First-principles data

[RPBE//rev-vdW-DF2] reaction TaH3Cp2* + H* → TaH2Cp2* + H2* on N-terminated ε-TaN(10-11) (remark: an adsorbate's ring lies on the surface, and has nearly left its metal; the barrier may be far too high, as the path may not begin at the reactant's lowest pose; no saddle, and the path may rise further; a reactant or product has no intact minimum): energy barrier of the proposed pathway from the isolated adsorbed reactants = 2.38 eV
[RPBE//rev-vdW-DF2] N₂H₄* + F* -> NH₂NH* + HF* on Hf/N-terminated HfN (100) (remark: freeing the products takes more than this barrier; a lower minimum lies just before the saddle; probably too high; no saddle, and the path may rise further; a reactant or product has no intact minimum): energy barrier of the proposed pathway from the isolated adsorbed reactants = 1.43 eV